Simulation summary

Calculations on the (101) surface of NdNi2Sn2 (space group P4/nmm) (ending in Nd over NiSn) with DFT-r2SCAN yield a work function of 3.38 eV. Calculations on an interstitial H atom (H_i) in SrS3 (space group Aea2, No. 41) (under the most favorable growth conditions for the defect) with r2SCAN+rVV10 with HSE06 band edges yield a formation energy with Fermi level at valence band top (charge +1) of 1.20 eV, a formation energy with Fermi level at valence band top (charge 0) of 1.27 eV and a formation energy with Fermi level at valence band top (charge -1) of 1.57 eV.